Calculated properties

MnFe2 in Fmmm (-4.5% biaxial strain in the (001) plane, other dimensions held) was studied in PBEsol, where its net magnetic moment μ equals 1.5 μB per atom.

Within RPBE, Ge₃Ru₂ in No. 139 is found to have a net magnetic moment μ of 0.2 μB per atom.

Within PBE, Co₃O₇P in No. 160 (constrained to the Fe₃PO₇ lattice) (remark: doubtful) is found to have a net magnetic moment μ of 0.9 μB per atom.

Within PBE, Co₂Fe₃Ni in No. 123 ((001) in-plane biaxial strain of +3%) is found to have a net magnetic moment μ of 2.0 μB per atom.

Au3VO4 in C2/c was studied in r2SCAN, where its net magnetic moment μ equals 0.0 μB per atom.

Mg2ScV in Pmmm (spins alternating (010) planes) was studied in PBE, where its net magnetic moment μ equals 0.0 μB per atom.

A sheet of Br₂CoO₂Ti was studied in RPBE, where its net magnetic moment μ equals 0.5 μB per atom.

NbCrN2 in P3m1 was studied in PBE, where its net magnetic moment μ equals 0.4 μB per atom.